crystal & symmetry & system & functional & volume [Å³/atom] \\
\hline
SrAg2Se2 & P-3m1, No. 164 & - & SevenNet-0 (machine-learned potential) & 25.3 \\
CaGa4 & I4/mmm & - & DFT-r2SCAN & 19.8 \\
CsClF6 & R-3m, No. 166 & -1% [11-20] uniaxial strain & PET-MAD-S 1.6+D3(BJ) (machine-learned potential) & 17.0 \\
ordered CuGaS0.5Te1.5 & C2, No. 5 & +1% (001) biaxial strain & DFT-HSE06 & 25.5 \\
ScAgCuIn & F-43m, No. 216 & - & SG4 & 17.3 \\
Au2ZnSiSe2Te2 & C2, No. 5 & - & AM05 & 25.5 \\
Ba3Ti2S7 & I4/mmm, No. 139 & at 0.5 GPa & DFT-HSE06 & 23.8 \\
Cu2CdSnTe4 & I-42m & -1.6% uniaxial strain along [001] & DFT-r2SCAN & 30.1 \\